ωB97M-V//r²SCAN+rVV10 with a CCSD(T) cluster correction predicts that the reaction N-H* + PH3 → N-PH2* + H2 on a-Si3N4 surface bearing 4.3 NH2 groups and 4.3 NH groups per nm² (in-plane cell area 1.16 nm²) (remark: not checked against measurements; its edge-sharing tetrahedra may be unusually reactive; one patch of a glass that a learned potential made; the slab has a lower form) has an adsorbed-product state energy with respect to the isolated reactants of 0.17 eV, a net reaction energy with reactants and products at infinite separation of 0.28 eV and a desorption energy of the gaseous by-product of 0.11 eV. r²SCAN gives aluminum interstitial in amorphous Hf41Si11N48 (initially placed in the largest voids and relaxed, averaged over sites) (remark: not checked against measurements; a learned potential made the glass) an E_sol (ref. bulk Al) of 0.59 eV. r²SCAN+rVV10 predicts that the reaction H2O(g) → O(surface) + H2(g) on diamond (100) surface, initially bare with (2×1) symmetric dimers, with 1.0 × 10¹⁴ O atoms/cm² adsorbed (1.01 nm² slab cell) (remark: this method missed its lab check on metals; r2SCAN+rVV10's magnetism here may be an artefact) has a cumulative average reaction energy up to this coverage, starting from zero of 0.22 eV. transition-state theory with Eckart tunneling on ωB97M-V//ωB97X-D3(BJ) gives the gas-phase reaction MoF6 + Si(NH2)(OSiH3)3 → Mo(NHSi(OSiH3)3)F5 + HF (second reactant: a molecular model of an amino group on oxide; surface modeled: silicon oxynitride) (remark: not checked against measurements) a log10(k_∞/k_coll) at 100 °C of -16.3, a log10(k_∞/k_coll) at 200 °C of -14.4, a log10(k_∞/k_coll) at 300 °C of -13.1 and a log10(k_∞/k_coll) at 400 °C of -12.3. r²SCAN+rVV10 gives bulk polar orthorhombic (Pmn21) HfO2 (remark: not checked against measurements) a volume per cation of 33.09 Å³ and an energy difference E − E_m (m: bulk monoclinic P21/c phase) of 109.9 meV per cation. PBE0-D4//rev-vdW-DF2 gives the sublimation In2(C7H13N2)2(Me)4(s) → In2(C7H13N2)2(Me)4(g) (C7H13N2 has SMILES CC(C)[N-]C1=NCCC1) (molecular crystal, sp. gr. P21/c, Z(primitive) = 2, assumed isotypic with the Al analogue) (remark: the same calculation in rev-vdW-DF2 missed its lab check on differences between like compounds; the real compound may be bridged, and far less volatile) a static energy of sublimation ΔE_sub, phonons and molecular vibrations excluded of 123.4 kJ/mol, an enthalpy of sublimation at 298 K, estimated as the static sublimation energy minus 2RT of 118.4 kJ/mol and a change in D4 dispersion energy on sublimation (static, gas minus crystal) of 137.3 kJ/mol. r²SCAN predicts that extra H atom at an interstitial site near the amorphous Al2O3/amorphous In3GaZn2O8 interface (2.5 Å into the amorphous In3GaZn2O8 from interface 1, bonded to 1 O at charge +1, bonded to 1 O at charge -1, Fermi level at the VBM of amorphous In3GaZn2O8, against H2 molecules) (remark: one site in one model; not checked against measurements) has a ΔE_f, charge state +1 of -2.30 eV. optB88-vdW//rev-vdW-DF2 gives the reaction SiBr3* → SiBr2* + Br* on Mo(111) (remark: not checked against measurements) a Δ_rE for separately adsorbed species of -1.00 eV. ωB97X-D3(BJ) gives gaseous Te(vinyl)⁺ (triplet, cation of: vinyltellurium) a distance between the central Te atom and a coordinating C atom of 2.028 Å. B3LYP-D4/C-PCM predicts that the Si(SiH3)(SnH3)(OH)-SiH3/F⁻ etch reaction (SiGeSn cluster model, Si-Si bond breaking, aqueous) (with 3 extra explicit water molecules and 1 M etchant, via an associative route) (remark: this method missed its lab check) has a ΔG(lower → upper point) at T = 25 °C using the barrier-determining pair from ωB97M-V of 93.2 kJ/mol. rev-vdW-DF2 gives intralayer Co interstitial in free-standing monolayer 2H-WS2 (remark: the same atoms are lower as another defect; such values missed their lab check) a charge-state transition level (+/2+) referenced to the VBM of -0.69 eV, a charge-state transition level (+/2+) under the CBM of 2.55 eV, a (+2/+1) transition level referenced to vacuum of -6.62 eV, a charge-state transition level (0/+) referenced to the VBM of 0.21 eV, a charge-state transition level (0/+) under the CBM of 1.65 eV and a (+1/0) transition level referenced to vacuum of -5.72 eV. r²SCAN predicts that the N-for-O substitution in amorphous In-Zn oxide with 1 In to every 3 Zn (at an O site with original bond lengths of 1.98, 2.03 and 2.04 Å (Zn–O) and 2.06 Å (In–O)) (remark: a learned potential made the glass; not checked against measurements, and a related check on crystals missed; the RPA puts such levels lower in energy; one site in one model) has a charge-state transition level (−/+) under the CBM of 0.33 eV. DFT-LDA predicts that Mg-doped rocksalt ZnO with 50% of the cation sites substituted (0 GPa, Zn24Mg24O48 quasirandom supercell, single configuration) (remark: the same calculation in r2SCAN+rVV10 missed its lab check) has a relative energy (wurtzite phase = 0) of -32.6 meV per formula unit. rev-vdW-DF2 gives tungsten replacing one silicon atom 2.3 Å beneath the tetragonal MoSi2(110) surface terminated by molybdenum and silicon a signed vertical distance of W above the clean slab's top atoms of -2.01 Å, a distance of W from the ideal lattice position of 0.25 Å, a W–Mo nearest-neighbour distance of 2.44 Å, a W–Si nearest-neighbour distance of 2.64 Å, a QTAIM charge of W of 0.28 e and a maximum host-atom displacement of 0.29 Å. HSE gives tetragonal (P42/nmc) HfO2 with In on 3.12% of the cation sites and Ta on 3.12% of the cation sites (stress-free, one quasi-random Hf30InTaO64 cell) (remark: not checked against measurements; the tetragonal cell is distorted, and is tetragonal only on average) a minimum pseudocubic lattice parameter of 5.066 Å, a median of the three pseudocubic lattice parameters of 5.093 Å and a longest pseudocubic lattice parameter of 5.193 Å. harmonic transition-state theory on optB88-vdW//rev-vdW-DF2 predicts that N2H4* + I* -> NH2NH* + HI* on N/Ti-terminated TiN (100) (remark: the same calculation in rev-vdW-DF2 missed its lab check on barriers; a lower minimum lies just before the saddle) has a common logarithm of the rate constant of the forward reaction in s⁻¹ per site, at 200 °C and unit coverages of -1.3, a common logarithm of the rate constant of the forward reaction in s⁻¹ per site, at 300 °C and unit coverages of 1.4 and a common logarithm of the rate constant of the forward reaction in s⁻¹ per site, at 400 °C and unit coverages of 3.3. rev-vdW-DF2 with HSE06 band edges predicts that Cl on F's site in rutile MgF2 (P42/mnm) (with the pure elements as reservoirs) (remark: not checked against measurements) has a formation energy with the Fermi level at midgap of 3.86 eV and an equilibrium charge state for a mid-gap Fermi level of 0.00 e. r²SCAN ΔSCF on r²SCAN+rVV10 geometries predicts that a C atom (in C4H10O3P; bonded to 2 H and 2 C; C-C 1.52 to 1.53 Å) of reacted BuPO3H2 (split into C4H10O3P (on Si) and H (on O)) on dried amorphous SiO2, with strained, exposed Si and 1.4 free OH per nm² (coverage 0.69 per nm²) (remark: not checked against measurements; one small patch, and a learned potential made the glass; the surface is metastable, as it has a lower form; other products may be lower) has a core-level C 1s binding-energy shift (relative to C bonded to 2 H and 2 C in gaseous BuPO3H2, 1.52 and 1.53 Å from its heavy neighbours) of 0.10 eV, an initial-state part of the C 1s shift (relative to C bonded to 2 H and 2 C in gaseous BuPO3H2, 1.52 and 1.53 Å from its heavy neighbours) of 0.74 eV and a final-state (screening) part of the C 1s shift (relative to C bonded to 2 H and 2 C in gaseous BuPO3H2, 1.52 and 1.53 Å from its heavy neighbours) of -0.64 eV. r²SCAN+rVV10 gives Ce-substituted rutile TiO2 (2 Ce_Ti per 8-f.u. cell) (one special quasirandom structure, stress-free, space group P1) (remark: not checked against measurements; the rutile cell is partly reconstructed) an ECN of Ce of 5.6, a maximum cerium offset with respect to its site in the ideal structure of 0.53 Å and a maximum oxygen offset with respect to its site in the ideal structure of 0.46 Å. r²SCAN predicts that a Zn atom (neighbours O at 1.94, 1.97 and 2.06 Å; nearest metal Zn at 3.19 Å; 1.72 Å from the defect) at an O vacancy (charge +2; the missing O was bonded to 3 In and 1 Zn; nearest metals Zn at 1.7 Å, In at 2.2 Å, In at 2.3 Å, Ga at 3.1 Å and Ga at 3.3 Å) in amorphous InGaZnO4 (remark: not checked against measurements; a learned potential made the glass; includes a lasting rearrangement of the glass; without the cell's charged background, about 0.2 eV higher per unit of positive charge; with the core hole its sign may differ) has an initial-state zinc 1s core-electron binding energy minus its mean value in the film without defects of 1.16 eV and an initial-state ΔBE(Zn 1s) vs. the same atom without the defect of 0.70 eV. ωB97X-D3(BJ) predicts that gaseous WO(NMe2)⁺ (singlet, cation of: (dimethylamido)oxotungsten) (remark: a ground state's spin is unsure) has a W–O interatomic distance of 1.650 Å, a W–N interatomic distance of 1.832 Å and a N–W–O angle of 102 degrees. r²SCAN+rVV10 gives a top Hf atom (originally bonded to already come out onto the surface, 6.3 Å from its site, and has 6 F) carrying 1 OCH3 (the surface has 1 F fewer) on fluorinated (-111)-oriented slab of monoclinic HfO2 with 18.3 × 10¹⁴ fluorine atoms per cm² (with surface reconstruction, 1.31 nm² surface cell) (remark: includes a rearrangement of the surface; the surface has many rebuilt forms, and lower ones may exist; the surface is metastable, as it has a lower form) a net Bader charge on the Hf atom of 2.84 e, a total Bader charge on the ligands of -0.62 e, a distance the Hf atom is displaced outwards of -1.28 Å, a minimum bond length of the Hf atom to the surface of 2.08 Å and a remaining surface coordination of the Hf atom, ligands excluded of 3. HSE06 ΔSCF on r²SCAN+rVV10 geometries gives a Si atom (bonded to 4 I, and to O of the surface) of intact adsorbed SiI4 on Al2O3 (amorphous, 7.2 surface OH per nm²) (surface coverage 0.90 nm⁻²) (remark: its lab check passed, but had no case like this; one small patch, and a learned potential made the glass; the surface is metastable, as it has a lower form; at best metastable, as a reacted form is lower) a Si 2p3/2 BE (vs. E_vac of the adsorbate-free surface, one-point calibration to experiment) of 107.25 eV. r²SCAN+rVV10 predicts that the reaction Si-H + HF → Si-F + H2 of one molecule with one Si-H bond in hydrogenated amorphous silicon, with 10% H (modelled as H12Si108) (at one 1.49 Å bond picked for a low transition state, with the attacked Si bonded to H at 1.49, H at 1.49, Si at 2.30 and Si at 2.30 Å, and the leaving H to Si at 1.49 Å, the 1st of 2 such, in the product) (remark: a learned potential made the glass) has a partial charge of the attacked silicon from Bader analysis of 1.31 e and an AIM charge on the fluorine atom from the reactant molecule of -0.90 e. rev-vdW-DF2 gives the SnCl4/NiSi(010) adsorption system, bare substrate, Pnma axes with b < a and b < c (molecularly adsorbed at 0.89 per nm²) (remark: not checked against measurements; may include a relaxation of the slab itself; partly dissociated, with a bond stretched by over 18%; the thin slab distorts; the surface is metastable, as it has a lower form; at best metastable, as a reacted form is lower in r2SCAN+rVV10) a binding energy to the surface (negative if bound) of -3.48 eV. r²SCAN+rVV10 gives polar o-ZrO2 (Pca21) with 12.5% Al on the cation sublattice, 3.12% compensating vacancies on the O sublattice and sequential dopant filling of neighboring cation planes normal to the a axis (supercell of Zr28Al4O62, σ_ij = 0 for all components) (remark: the polar phase is strongly distorted) an average Bader charge of Al of 2.59 e, an average Bader charge of Zr of 2.68 e and an average Bader charge of O of -1.38 e. PBE0-D3(BJ)//ωB97X-D3(BJ) gives the gas-phase dissociative electron attachment e⁻ + ZrCp(NMe2) → Zr(NMe2)⁻ + Cp (remark: not checked against measurements) a thermochemical threshold E_th(0 K) of 4.01 eV. PBEsol ΔSCF on r²SCAN+rVV10 geometries predicts that a surface Ta atom (bonded to 5 N, and to Cl of the adsorbate; 0.7 Å below the adsorbate-free surface's top heavy atom; one of 2 alike) beside intact adsorbed MoO2Cl2 on bare, distorted (100) surface of cubic TaN (surface coverage 0.65 nm⁻²) (remark: its lab check passed, but had no case like this; the thin slab distorts; the surface is metastable, as it has a lower form; the slab is probably too thin, so it may be 0.4 eV off) has a binding energy offset of the tantalum 4f7/2 photoemission peak from the substrate's own peak of 0.04 eV. HSE06-D3//r²SCAN+rVV10 predicts that F2 on OH-terminated hexagonal La2O3(0001) with 10.0 OH per square nanometre (coverage 0.83 per nm², reacted: split into 2 × F (on La), 1 F-F bond opened) (remark: not checked against measurements; one of several forms of this termination; the surface is metastable, as it has a lower form) has a reactive adsorption energy relative to the gas-phase molecule (negative = exothermic) of -5.75 eV. r²SCAN gives a Ga atom (bonded to 4 O; 3.91 Å from the defect) at interstitial H (charge -1; as a hydroxyl; nearest metals In at 2.4 Å, In at 2.4 Å, In at 2.5 Å, In at 2.9 Å and Ga at 3.0 Å) in non-crystalline In–Ga–Zn oxide with [In]:[Ga]:[Zn] = 4:1:1 (remark: not checked against measurements; a learned potential made the glass; metals trap two of the electrons, and in HSE06 such forms are almost never as stable as charge +1; includes a lasting rearrangement of the glass; without the cell's charged background, about 0.2 eV higher per unit of positive charge; with the core hole its sign may differ) an initial-state gallium 1s core-electron binding energy minus its mean value in the film without defects of -0.08 eV and an initial-state ΔBE(Ga 1s) vs. the same atom without the defect of -0.15 eV. transition-state theory on HSE06-D3(BJ)//r²SCAN+rVV10 predicts that the ligand transfer F* + AlCl(CH3)2 → Cl* + AlF(CH3)2, which hands Cl to a top Zr atom (originally bonded to 5 F and 3 O) on fluorinated (-111)-oriented slab of monoclinic ZrO2 with 18.0 × 10¹⁴ fluorine atoms per cm² (1.33 nm² slab cell) (remark: r2SCAN+rVV10 missed its lab check on barriers; a higher saddle may lie on the way; the barrier may be largely the molecule's release from another site; the products lie above the transition state; the starting site has a lower form; the surface is metastable, as it has a lower form) has a log10 of the surface reaction rate constant in s⁻¹ at 150 °C, from the adsorbed state of 2.7, a log10 of the surface reaction rate constant in s⁻¹ at 250 °C, from the adsorbed state of 4.7 and a log10 of the surface reaction rate constant in s⁻¹ at 350 °C, from the adsorbed state of 6.0. one-shot HSE06 on r²SCAN+rVV10 orbitals and geometries predicts that a free-standing (101) film of 6 cation layers cut from rutile (P42/mnm) GeO2 (2×1 cell, with 2 HCl taken up on each face per 46 Å² cell) (remark: not checked against measurements) has a surface formation energy (mean of both faces, relative to the crystal and free HCl at 0 K) of 0.72 J m⁻², a total energy referenced to the bulk P42/mnm rutile phase and isolated HCl molecules (T = 0 K) of 174.2 meV per cation and a ΔE per adsorbed HCl with respect to the clean film (negative when adsorption is favored) of -1.271 eV.